Calculated properties

Compound; Symmetry; System; Theory; Result; expt.
antiperovskite Ni3CdC; Pm-3m; -; DFT-r2SCAN; "calculated density 8.92 g/cm^3; ΔE vs. competing phases 20 meV per atom; cohesive energy of the solid 4.51 eV atom⁻¹; density of states at the Fermi level 0.88 per eV per atom"; -
Ba3Sr6Pd; P-1; -; DFT-r2SCAN; "calculated density 3.18 g/cm^3; cohesive energy of the solid 2.26 eV atom⁻¹; density of states at the Fermi level 0.65 per eV per atom"; -
calcium wolframate; I41/amd; -; DFT-r2SCAN; "calculated density 5.30 g/cm^3; ΔE vs. competing phases 55 meV per atom; cohesive energy of the solid 6.39 eV atom⁻¹"; CaWO4 (scheelite, I41/a): density = 6.1 g/cm³ (specific gravity)
Ce3MnBi5; P63/mcm; -; DFT-PBE; "calculated density 9.74 g/cm^3; ΔE vs. competing phases 56 meV per atom; cohesive energy of the solid 3.82 eV atom⁻¹; density of states at the Fermi level 2.14 per eV per atom"; -
LaMn2As2; I4/mmm; -; DFT-PBE; "calculated density 6.76 g/cm^3; ΔE vs. competing phases 55 meV per atom; cohesive energy of the solid 4.28 eV atom⁻¹; density of states at the Fermi level 0.72 per eV per atom"; -
La2Zr3SnSi3; P21; -; DFT-r2SCAN; "calculated density 6.06 g/cm^3; ΔE vs. competing phases 98 meV per atom; cohesive energy of the solid 5.52 eV atom⁻¹; density of states at the Fermi level 0.61 per eV per atom"; -
CoZrF7; Cmcm; -; DFT-r2SCAN; "calculated density 3.75 g/cm^3; ΔE vs. competing phases 51 meV per atom; cohesive energy of the solid 5.00 eV atom⁻¹"; -
LaAsS; Pnma; -; DFT-HSE06; calculated density 5.74 g/cm^3; -
LiZnSbO4; Imma; -; DFT-r2SCAN; "calculated density 5.58 g/cm^3; ΔE vs. competing phases 33 meV per atom; cohesive energy of the solid 4.18 eV atom⁻¹"; -
CsCd2Sb2; I4/mmm; -; r2SCAN+rVV10; "calculated density 5.91 g/cm^3; ΔE vs. competing phases 27 meV per atom; cohesive energy of the solid 2.15 eV atom⁻¹; density of states at the Fermi level 0.33 per eV per atom"; -
NaGdTiO4; P4/nmm; -; DFT-PBE; "calculated density 5.39 g/cm^3; ΔE vs. competing phases 23 meV per atom; cohesive energy of the solid 6.17 eV atom⁻¹"; -
VMnSi4; P4/mmm; -; DFT-r2SCAN; "calculated density 5.03 g/cm^3; cohesive energy of the solid 4.74 eV atom⁻¹; density of states at the Fermi level 0.37 per eV per atom"; -
ZrPtCu; Pnma; -; DFT-r2SCAN; "calculated density 11.72 g/cm^3; ΔE vs. competing phases 129 meV per atom; cohesive energy of the solid 5.78 eV atom⁻¹; density of states at the Fermi level 0.43 per eV per atom"; -
lead hexafluorozirconate; Pmma; -; r2SCAN+rVV10; "calculated density 6.80 g/cm^3; ΔE vs. competing phases 71 meV per atom; cohesive energy of the solid 5.29 eV atom⁻¹"; PbZrF6 (Cmme): density = 5.9 g/cm³
BaSrSbF; P21/c; no spin; r2SCAN+rVV10; "calculated density 4.72 g/cm^3; cohesive energy of the solid 4.38 eV atom⁻¹"; -
NaMnSe2; P3m1; -; r2SCAN+rVV10; "calculated density 4.00 g/cm^3; ΔE vs. competing phases 199 meV per atom; cohesive energy of the solid 3.31 eV atom⁻¹; density of states at the Fermi level 0.36 per eV per atom"; -
Pb2NiTeO6; C2/m; -; DFT-r2SCAN; "calculated density 9.12 g/cm^3; cohesive energy of the solid 4.16 eV atom⁻¹"; -
SrCaCu; Pnma; -; DFT-PBE; "calculated density 3.18 g/cm^3; ΔE vs. competing phases 65 meV per atom; cohesive energy of the solid 2.39 eV atom⁻¹; density of states at the Fermi level 0.68 per eV per atom"; -
Eu5Au11In4; I4/m; -; DFT-PBE; "calculated density 12.14 g/cm^3; cohesive energy of the solid 3.24 eV atom⁻¹; density of states at the Fermi level 0.75 per eV per atom"; -
Cs2Li4Mo3O12; P1; -; DFT-r2SCAN; "calculated density 3.24 g/cm^3; ΔE vs. competing phases 32 meV per atom; cohesive energy of the solid 5.09 eV atom⁻¹"; -
dihydrogen sulfide; Pbcm; -; r2SCAN+D4; "calculated density 1.31 g/cm^3; ΔE vs. competing phases -67 meV per atom"; H2S (phase not stated): density = 1.217 g/cm³ (78 K)
MnSi2B2O8; P-3; -; r2SCAN+U; calculated density 3.33 g/cm^3; -
Bi2CdS4; I-42d; -; r2SCAN+rVV10; "calculated density 6.03 g/cm^3; ΔE vs. competing phases 67 meV per atom; cohesive energy of the solid 3.16 eV atom⁻¹"; -
PbAl2S4; I422; no spin; r2SCAN+rVV10; "calculated density 4.04 g/cm^3; cohesive energy of the solid 4.37 eV atom⁻¹"; PbAl2S4 (tetragonal): density = 4.08 g/cm³ (X-ray density)